## delta-WN (space group P-6m2), Co substituting for W, 1 in 18
PBEsol+DMFT results
long-time d-shell moment in the paramagnet (maximum over sites): 0.235 μB
instantaneous d-shell moment (maximum over sites): 1.352 μB

## GaAl3N4 (space group I-42m), neutral Al vacancy (site 1 of 2), 40-atom cell, from the pure elements
optB86b-vdW results
remark: doubtful: it includes the strain energy of another functional's geometry
E_form: 9.47 eV

## CaSn2S3 (space group I4/mmm)
HSE06 results
calculated bandgap: 0.55 eV

## BaCeN2 (space group P63/mmc)
DD-r2SCANH results
calculated largest spacing between adjacent energy levels near the Fermi level: 1.522 eV
calculated occupied-unoccupied gap: 1.522 eV

## Sr3Pd7In2 (space group R-3m), Ba_Sr center (20-fold site), 1 in 12
r2SCAN results
density of states N(E) averaged over approximately EF ± 0.4 eV: 0.413 states/eV per atom

## CuMn4GaSe8 (space group I-4m2), V_Mn^{0} center, 28-atom cell
PBEsol+DMFT results
long-time d-shell moment in the paramagnet (maximum over sites): 3.852 μB
instantaneous d-shell moment (maximum over sites): 3.985 μB

## LaH2Cl, sheet
vdW-DF2 results
electron affinity χ: 4.25 eV

## Ti2WAl (space group P4/mmm), (110) surface, 9.1 Å film
LDA results
work function: 4.77 eV

## NaLi2AsO4 (space group Pmn2_1), Cl_O center (site 2 of 3), 1 in 16
PBEsol results
calculated largest spacing between adjacent energy levels near the Fermi level: 2.262 eV
calculated occupied-unoccupied gap: 0.419 eV

## LaY2RhPd2Sn3 (010) surface (space group Amm2), 12.9 Å film
PET-OMat-S (machine-learned potential) results
surface energy σ: 1.07 J m-2

## MnPdO4 (space group C2/m)
r2SCAN+rVV10 results
remark: not the ground state; doubtful
electron effective mass m*: 0.95 m₀

## Zr2TiO4 (space group Fmmm)
PBEsol results
remark: doubtful
k at 589 nm: 3.840